First-principles data

1. HfO$_2$ with the monoclinic P21/c structure and dual cation substitution by Al (3.12%) and P (3.12%), zero pressure, one Hf$_{30}$AlPO$_{64}$ SQS: HSE06 on r2SCAN+rVV10 geometries (remark: not checked against measurements) calculated band gap (counting any defect levels) 5.8 eV
2. α-cristobalite SiO$_2$(101) at a single-silanol coverage of 4.9 groups/nm², etch step (*O)3SiF + HCl(g) + NH3(g) → (*O)2SiClF + *OH + NH3(g) (HCl breaking the Si-O back bond, with NH3 as the proton's relay), periodic slab with a lateral area of 1.63 nm²: HSE06-D3(BJ)//r2SCAN+rVV10 with a CCSD(T) cluster correction (remark: r2SCAN+rVV10 missed its lab check on barriers; a higher saddle may lie on the way; a proton is already shared or passed in the adsorbed state; the saddle covers only a later part of the step) activation barrier (from the adsorbed state) 2.23 eV
3. TaC [Fm$\bar{3}$m, cubic], I trapped at a vacancy of C, I with 6 Ta and 12 C neighbors: r2SCAN shortest I-Ta distance 2.59 Å, shortest I-C distance 3.16 Å, distance of I from the nearest ideal C site (a vacated one) 0.00 Å
4. Ir [Fm$\bar{3}$m, cubic], cleavage through a sheet of interstitial H in the (100) plane, Γ_H = 13.54 nm⁻² (1 per primitive 2D cell), cell charge q = 0, cleaved between atomic planes spaced by 1.92 Å: r2SCAN rigid separation energy (at a rigid opening of 0.25 Å) 0.261 J/m², rigid separation energy (at a rigid opening of 0.45 Å) 0.674 J/m², rigid separation energy (at a rigid opening of 0.65 Å) 1.086 J/m², rigid separation energy (at a rigid opening of 0.9 Å) 1.502 J/m², rigid separation energy (at a rigid opening of 1.4 Å) 1.980 J/m², rigid separation energy (at a rigid opening of 2.2 Å) 2.268 J/m²
5. (110) surface of GaAs with one OH group bound to each outermost gallium atom and one hydrogen atom to each outermost arsenic atom, C atom (in C2H5Zn; bonded to 3 H and C) of the adsorbed product of the step O-H* + ZnEt2 → O-ZnEt* + C2H6, coverage = 0.74/nm2: r2SCAN+rVV10 (remark: the surface is metastable, as it has a lower form; the product may have lower forms) shortest bond length C-H 1.09 Å, longest bond length C-H 1.10 Å, bond length C-C 1.53 Å, height above the adsorbate-free surface's top heavy atom 2.2 Å
6. ordered Ga$_{0.25}$Al$_{0.75}$P [P$\bar{4}$3m, cubic], Zn substituting for Ga, ordered alloy: HSE06 + a hydrogenic model with r2SCAN's band mass (remark: not converged with the cell's size; not checked against measurements) transition level above valence band (0/-1) 0.12 eV, transition level below conduction band (0/-1) 2.19 eV
7. Ga-Zn-O in the amorphous phase (Ga:Zn at. ratio 2:1), Zn atom (bonded to 4 O; 3.94 Å from the defect) at an O vacancy (charge 0; the missing O was bonded to 2 Ga and 1 Zn; nearest metals Zn at 1.6 Å, Ga at 1.7 Å, Ga at 2.4 Å, Ga at 3.1 Å and Ga at 3.2 Å): LAK on r2SCAN geometries (remark: such values missed their lab check; a learned potential made the glass) quadrupole coupling C_Q of ⁶⁷Zn 50.3 MHz
8. otherwise bare GaSb(110), reaction AsH2C(CH3)3(g) + CH3* → AsHC(CH3)3* + CH4(g) (exchange with a surface group; the molecule's H atom bonds to the surface group's C atom, and the rest of the molecule stays on the surface) at a surface Ga atom, with an H-terminated Sb neighbour, 1.58 nm² supercell: rev-vdW-DF2//r2SCAN+rVV10 (remark: not checked against measurements) activation barrier (from the adsorbed state) 1.19 eV, transition-state energy (relative to the separated reactants) 0.37 eV, reverse barrier (from the adsorbed products) 1.43 eV
9. Mo(CH$_3$NCH$_2$)* ⟶ Mo* + CH$_3$NCH$_2$* dissociation on the Si-terminated (110) facet of Mo$_5$Si$_3$: harmonic transition-state theory on optB88-vdW//rev-vdW-DF2 (remark: the same calculation in rev-vdW-DF2 missed its lab check on barriers) log10 of the forward rate constant in s⁻¹ (200 °C) -3.0, log10 of the forward rate constant in s⁻¹ (300 °C) -0.2, log10 of the forward rate constant in s⁻¹ (400 °C) 1.8, log10 of the backward rate constant in s⁻¹ (300 °C, per site at unit coverages) 0.3
10. amorphous In-Zn oxide (In:Zn = 1:3), O atom (bonded to 1 In and 3 Zn at 1.96 to 2.13 Å), defect-free, quenched sample 7: r2SCAN (remark: such values missed their lab check; a learned potential made the glass) quadrupole coupling C_Q of ¹⁷O 3.34 MHz, field-gradient asymmetry η 0.86
11. HfB2 [P6/mmm], interstitial Nb: PBEsol on r2SCAN geometries (remark: not checked against measurements; may not be converged with the cell's size; it pushes an atom of B off its site) solution energy (against bulk Nb) 14.44 eV
12. product complex of the vapor-phase ligand redistribution SnCl$_4$ + Ga(CH$_3$)$_3$ → Sn(CH$_3$)Cl$_3$ + Ga(CH$_3$)$_2$Cl, multiplicity: singlet: PBE0-D3(BJ)//ωB97X-D3(BJ) (remark: not checked against measurements) enthalpy at 298 K relative to the separated reactants -127.7 kJ/mol
13. ordered Ga$_{0.75}$Al$_{0.25}$P [P$\bar{4}$3m, cubic], Ta substituting for Al, ordered alloy: HSE06 distance from the Ta atom to its nearest neighbour, P (charge +1) 2.41 Å, displacement of the Ta atom from the lattice site (charge +1) 0.01 Å, distance from the Ta atom to its nearest neighbour, P (charge 0) 2.43 Å, displacement of the Ta atom from the lattice site (charge 0) 0.01 Å
14. tetragonal rutile SnO$_2$, N interstitial, in the lowest-energy configuration along its migration path: r2SCAN (remark: not checked against measurements) lowest principal value of the elastic dipole (positive if it expands the crystal) (charge +3, Fermi level at the valence band top) 8.1 eV, middle principal value of the elastic dipole (positive if it expands the crystal) (charge +3, Fermi level at the valence band top) 15.4 eV, highest principal value of the elastic dipole (positive if it expands the crystal) (charge +3, Fermi level at the valence band top) 18.6 eV
15. AuAl$_2$ [Fm$\bar{3}$m, cubic], Mn substituting for Al, Δμ$_i$ ≤ 0 and vacancy E$_f$ ≥ 0 as the only bounds on the rich limits, no limits from other compounds: r2SCAN (remark: not checked against measurements) solution energy (Au-rich, Mn from bulk Mn) -0.12 eV, solution energy (Al-rich, Mn from bulk Mn) 0.61 eV
16. In-Ga-Zn oxide (amorphous, 1:3:6 metal atomic ratio), Zn atom (bonded to 4 O; 3.22 Å from the defect) at interstitial H (charge +1; as a hydroxyl; nearest metals Zn at 2.4 Å, Zn at 2.4 Å, Zn at 2.5 Å, In at 2.8 Å and Ga at 2.8 Å): LAK on r2SCAN geometries (remark: such values missed their lab check; a learned potential made the glass; includes a lasting rearrangement of the glass) quadrupole coupling C_Q of ⁶⁷Zn -22.5 MHz
17. surface reaction CH$_3$OH(ads) → CH$_3$(ads) + OH(ads) on CO-covered Ru(10$\bar{1}$5) (8.9 CO per nm²), simulation cell of 1.35 nm² in the surface plane: RPBE//rev-vdW-DF2 (remark: the layer rearranges into a higher form than its reference, and a lower one may exist; the search may have missed a lower arrangement of the layer; the reactant is unbound in this method, so this means little) activation barrier from the adsorbed reactant 1.62 eV
18. Ge4SeS3 [P-1], Si on Ge's site, an ordered alloy, on the 2i site with 3 S neighbours at a mean 2.44 Å: HSE06 (remark: a charge may not be stable) highest stable charge 2 e
19. Si dangling bond (backed by two O and one Si) with added NH2 near the interface of SiO2 on Si(001) (model 2), 0.9 angstroms inside the SiO$_2$ (amorphous) from interface 1: HISS (remark: one site in one model; a nearby site is lower; a lower state of another sort isn't counted; the site was built around H, so may be tight; a lower structure may be missing; its depth differs with its charge; not checked against measurements) binding energy (positive if bound) relative to a free NH2 radical (charge 0 before and after) 4.42 eV
20. bare Al(111) surface, ordered monolayer of the phosphonic acid C11H23O3P (R-PO(OH)2 → RPO3H* + ½ H2, R = undec-10-enyl), coverage 4.84 molecules nm⁻², 1 per surface cell: BEEF-vdW on rev-vdW-DF2 geometries (remark: not checked against measurements; a thicker slab binds a little more weakly) reaction energy per molecule (from the uncoated surface and the gas, negative if favourable) -2.69 eV
21. In-Ga-Zn oxide (amorphous, 2:3:1 metal atomic ratio), O atom (bonded to 1 In and 2 Ga; 3.72 Å from the defect) at interstitial H (charge -1; as H on metal; nearest metals Ga at 1.5 Å, Ga at 2.5 Å, Ga at 2.7 Å, In at 2.9 Å and In at 3.2 Å): r2SCAN (remark: not checked against measurements; a learned potential made the glass; usually not the lowest form at this charge; without the cell's charged background, about 0.2 eV higher per unit of positive charge; with the core hole its sign may differ) initial-state O 1s binding-energy shift (relative to its element's mean in the defect-free film) -0.08 eV, initial-state O 1s binding-energy shift (relative to the same atom without the defect) 0.02 eV
22. RhAl [Pm$\bar{3}$m, cubic], In diffusing by the vacancy mechanism, Al-site substitutional–vacancy pair, vacancy also on the Al site: optB86b-vdW on r2SCAN geometries (remark: not checked against measurements; activation energies built on it missed their lab check) migration barrier (in all three dimensions) 2.05 eV, top of the highest hop in which the guest moves (above the lowest guest-vacancy pair) 2.05 eV
23. monoclinic HfO$_2$ [P2$_1$/c, monoclinic], C substituting for O adjacent to Sn substituting for Hf, O site type: 3 × Hf at mean 2.08 Å, spin polarization 1 μB at q = +1 and 2 μB at q = 0: r2SCAN (remark: one charge is never the lowest (negative U); the spin is unsure) mass-weighted displacement ΔQ between the charge states (+1/0) 6.32 amu^½ Å, largest displacement of an atom between the charge states (+1/0) 0.85 Å
24. sublimation Co2(C8H17N2)4(s) → Co2(C8H17N2)4(g) (C8H17N2 has SMILES CC[N-]C(C)=NC(C)(C)C), crystalline molecular solid, P21/c symmetry, primitive-cell Z = 4: r2SCAN-D4//rev-vdW-DF2 (remark: the same calculation in rev-vdW-DF2 missed its lab check on differences between like compounds) static sublimation energy (no vibrations) 163.4 kJ/mol, sublimation enthalpy at 298 K (estimated as the static energy minus 2RT) 158.4 kJ/mol, D4 dispersion part of the static sublimation energy 115.6 kJ/mol
25. In-Zn-O in the amorphous phase (In:Zn at. ratio 1:5), O atom (neighbours Zn at 1.90 Å (which has 4 O), Zn at 1.92 Å (4 O), Zn at 2.00 Å (3 O), Zn at 2.00 Å (4 O); 2.61 Å from the defect) at an O vacancy (charge 0; the missing O was bonded to 4 Zn; nearest metals Zn at 1.6 Å, Zn at 1.7 Å, Zn at 1.8 Å, Zn at 2.5 Å and In at 3.0 Å), 1 eV line broadening, absolute energy scale set by the measured peak of ZnO: LAK with a full core hole on r2SCAN geometries (remark: such values missed their lab check; a learned potential made the glass; it may ionize in a larger cell) onset of the O K-edge absorption (where the cross-section reaches 0.25 Mb) 531.97 eV, centroid of the O K-edge absorption (over 528 to 548 eV) 538.66 eV, peak energy of the O K-edge absorption (1st of 3 peaks) 533.6 eV, peak energy of the O K-edge absorption (2nd of 3 peaks) 538.1 eV, peak energy of the O K-edge absorption (3rd of 3 peaks) 545.7 eV
26. glassy In$_2$O$_3$, O atom (bonded to 3 In at 2.07 to 2.23 Å) (the higher in coupling of 2 such), non-defective cell, melt-quench realization 6: HSE06 on r2SCAN geometries (remark: such values missed their lab check; a learned potential made the glass) quadrupole coupling C_Q of ¹⁷O 6.10 MHz
27. 5-atom rhodium nucleus on the clean α-MoO$_3$(010) surface, most favorable adsorption geometry found, cluster unreacted with the surface: r2SCAN+rVV10 (remark: this method missed its lab check; an atom lies within the surface; includes a change of depth between the clusters) energy to split into adsorbed clusters of 3 and 2 atoms 0.74 eV
28. hexagonal La2O3 [P-3m1], N on O's site next to a vacancy of O, charge 0, spin 1/2, on the O site with 6 La at a mean 2.73 Å and the O site with 4 La at a mean 2.39 Å, about Cs symmetry: PBEsol on HSE06 geometries net spin on all the La atoms 0.76 electrons, net spin on all the N atoms 0.02 electrons, net spin on all the O atoms 0.22 electrons
29. reaction Mo((CH$_3$)$_3$CN)2(N(CH$_3$)$_2$)2* → Mo((CH$_3$)$_3$CN)2(CH$_3$NCH$_2$)(N(CH$_3$)$_2$)* + H* on Mo(110) precovered with 5.7 CH$_3$ per nm², simulation cell of 1.75 nm² in the surface plane: optB88-vdW//rev-vdW-DF2 (remark: the same calculation in rev-vdW-DF2 missed its lab check on clean surfaces' barriers; getting through the layer probably has a higher barrier; it binds differently on the clean surface) energy of the transition state less that on the clean surface, both relative to the gas 4.13 eV
30. short-circuited TiN(111)/ZrO$_2$(001)/TiN(111) capacitor with a polar Pca2_1 film and Ti-terminated electrodes, 8 cation planes thick, rock-salt TiN strained to fit the film, abrupt single-domain model, polarization counted from cubic fluorite, with 1/2 N added for each outermost cation at its top interface: RPBE on r2SCAN+rVV10 geometries (remark: not checked against measurements; a band edge is near the Fermi level in r2SCAN+rVV10, so carriers may spill into the film; electrons in the film probably pin an interface's barrier) difference between the polarities in the two interfaces' mean electron barrier (polarized up minus down) 0.10 eV
31. cleavage of the Si–O bond by H$_3$PO$_4$ in water for the Si(OSiH$_3$)(OH)$_2$-OSiH$_3$ cluster model of SiO$_2$, with 2 extra explicit water molecules and 1 M etchant, via an associative route: r2SCAN-D4/SMD//B3LYP-D4 (remark: this method missed its lab check; the change with temperature is unreliable) log10 of the Eyring rate per bond in s⁻¹ (80 °C, 1 mol/L of etchant) 2.2, log10 of the Eyring rate per bond in s⁻¹ (160 °C, 1 mol/L of etchant) 2.2
32. gas-phase dissociative ionization e⁻ + SnMe2(NMe2) → SnMe2 + NMe2⁺ (rearranged) + 2 e⁻: B2GP-PLYP-D3(BJ)//ωB97X-D3(BJ) (remark: not checked against measurements) thermochemical threshold energy at 0 K 7.32 eV